Simulation summary

Fe7Pb (space group I4/mmm, No. 139); HSE06 (remark: doubtful: it relaxed to a cell whose proportions differ from the given one's by over 8%); E_f 0.13 eV/atom
MgCdZnS3 (space group P63mc); BLYP; theoretical lowest direct bandgap 1.659 eV
RbClF (space group I4/mmm, No. 139); M06-2X; theoretical band gap 7.90 eV
CoNiCu (space group P3m1, No. 156), pressure: 8 GPa; rSCAN; magnetic moment per atom 0.81 μB/atom
ZnSnGePAs (space group P1, No. 1), +2% biaxial (001) strain at constant perpendicular cell length; PBEsol; DOS within ~0.2 eV of E_F 0.035 states/eV per atom; strain-induced change in total energy 7.722 meV/atom; average in-plane stress (tensile positive) 2.742 GPa
Ni2In3 (space group P-3m1), +2.4% uniaxial strain along [0001]; LDA (VWN); DOS within ~0.2 eV of E_F 0.330 states/eV per atom
ordered Si1.5Ge0.5C (space group Cmc2_1, No. 36); SCAN+rVV10; hole conductivity effective mass (directional harmonic mean) 0.554 mₑ
KBaBi (space group F-43m); HSE06; E_f -0.82 eV/atom
Pt4Ni5 (space group I4/mmm, No. 139), under biaxial strain of +1.6% in the (001) plane; SevenNet-l3i5 (machine-learned potential); strain-induced change in total energy 4.521 meV/atom; average in-plane stress (tensile positive) 3.380 GPa
stannite-type Cu2HgGeS4, under biaxial strain of +1% in the (100) plane; LDA (remark: doubtful: the gap is so narrow that the bands may be crossed or inverted); theoretical band gap 0.05 eV; vs expt.: unstrained Cu2HgGeS4 (high-temperature orthorhombic, Pmn21): band gap = 1.6 eV
ordered Hf2.5Zr1.5PtCu (space group Cm, No. 8), pressure: 3 GPa; PET-MAD-S 1.6 (machine-learned potential); average volume per atom 18.7 Å³/atom
PbSnTeSe (space group Pmm2, No. 25); CAM-B3LYP (remark: doubtful); theoretical band gap 2.80 eV